Calculated properties

According to GGA-PBE, a (100) slab of CoB [Pnma] (d_slab = 10.2 Å) has an electron work function of 4.36 eV.

At the optB88-vdW level, Ca substituting for Sr in BaSrF4 [R-3m] (1 in 4) (remark: doubtful: it includes the strain energy of another functional's geometry) shows a ΔE_sub of 0.30 eV.

According to EAM (force field), Al₃CuNi [P3m1] has a B_0 of 88 GPa.

At the GGA-PBE level, Al₁₀Co₃PtRh [Pm] shows a mean density of states in a window of roughly ±0.4 eV centred on E_F of 0.420 states/eV per atom.